1. Ti5Sr4Si4O22 (No. 12), (001)-oriented surface, top layer 2 O, then Sr2Si, from the bulk band edges: r2SCAN meta-GGA E_vac − E_VBM 6.2 eV
2. Ag5PO4Se (No. 129), antisite oxygen on the selenium sublattice: HSE06 hybrid DFT (-1/0) charge transition level above the VBM 1.27 eV, (-1/0) charge transition level below the CBM 0.08 eV
3. Cu2HgSiSe4 (Pmn21), neutral Hg vacancy, Hg-rich: r2SCAN meta-GGA formation energy before relaxation 0.96 eV, change in total magnetization 0.0 μ_B
4. SnZnCu2S4 (No. 121), antisite zinc on the tin sublattice: r2SCAN with HSE06 band edges (remark: further charges may be stable) no. of unpaired e⁻ (charge -1) 1, no. of unpaired e⁻ (charge -2) 0.00
5. wurtzite GaP (No. 186), oxygen substitutional on phosphorus, in the growth limit that most favours this defect: r2SCAN with HSE06 band edges ΔHf (EF = E_VBM + Eg/2) 2.25 eV
6. CdCuAgSiTe4 (No. 82), indium substitutional on cadmium: r2SCAN+rVV10 with HSE06 band edges 0–0 transition energy for hole capture starting from charge state 0 1.00 eV, lattice relaxation energy for hole capture by the 0 charge state 0.21 eV, ⟨ħω⟩ (h⁺ capture, initial q = 0) 20 meV, lower bound on the HR factor for hole capture at charge 0 10.3, classical nonradiative hole-trapping barrier (defect charge 0 before capture) 0.76 eV, luminescence band maximum for radiative capture of a hole by the defect with charge 0 0.80 eV
7. Al4IrGe (No. 141), (101)-oriented surface, top layer half a plane of Al, then Ge: r2SCAN meta-GGA isotropic surface stress f (tensile positive) 1.4 N/m
8. MgMnSe2 (P-4m2), (100) surface, ending in MgSe over MnSe, from the bulk band edges: HSE06 hybrid DFT E_vac − E_VBM 6.7 eV
9. Au3BaGe (No. 129), (100)-oriented surface, top layer half a plane of BaAuGe, then 2 Au: r2SCAN meta-GGA surface energy γ 0.6 J/m^2
10. Al4CoMn3 (No. 123), (104)-oriented surface, top layer Al4CoMn3, then Al4CoMn3: r2SCAN meta-GGA workfunction 4.7 eV
11. corundum (Al2O3), nitrogen substitutional on oxygen complexed with a zinc substitutional on aluminum: HSE06 hybrid DFT (remark: shallow levels aren't counted) lowest stable net charge -2 e
12. Hg3Tl2S4 (No. 15), (100)-oriented surface, top layer TlS, then S, from the bulk band edges: HSE06 hybrid DFT E_vac − E_VBM 5.8 eV
13. ZrSiO4 (No. 141), fluorine substitutional on oxygen complexed with an yttrium substitutional on zirconium: r2SCAN meta-GGA energy of the lowest-lying structure found with net charge 0 and pair distance 4.06 Å, referenced to the closest pair 0.34 eV, energy of the lowest-lying structure found with net charge 0 and pair distance 4.25 Å, referenced to the closest pair 0.26 eV, energy of the lowest-lying structure found with net charge 0 and pair distance 4.37 Å, referenced to the closest pair 0.32 eV, energy of the lowest-lying structure found with net charge 0 and pair distance 4.55 Å, referenced to the closest pair 0.20 eV, energy of the lowest-lying structure found with net charge 0 and pair distance 4.91 Å, referenced to the closest pair 0.29 eV
14. RhMnGe (No. 46), (011)-oriented surface, top layer 2 Rh, then 2 Ge, Mn and Mn and, on the other side, top layer Ge, then Mn2Rh2, Ge, 2 Rh, 2 Ge, Mn and Mn: r2SCAN meta-GGA surface energy averaged over both terminations 1.83 J/m^2, isotropic part of the mean tensile surface stress 2.3 N/m
15. Ba7SrTi8O24 (I4mm), Ti vacancy, site 8c at 0.25 0.25 0.88: HSE06 hybrid DFT (remark: By its imaginary polar vibration the perfect crystal would distort at 0 K, and these numbers are for the undistorted form) (+1/+2) charge transition level above the VBM 0.38 eV, (+1/+2) charge transition level below the CBM 2.98 eV, (-4/-1) charge transition level above the VBM 0.99 eV, (-4/-1) charge transition level below the CBM 2.36 eV
16. MgPdPt2O6 (Cmmm), Pd on Pt's site: r2SCAN with HSE06 band edges (remark: further charges may be stable) no. of unpaired e⁻ (charge 0) 0.00, no. of unpaired e⁻ (charge -1) 1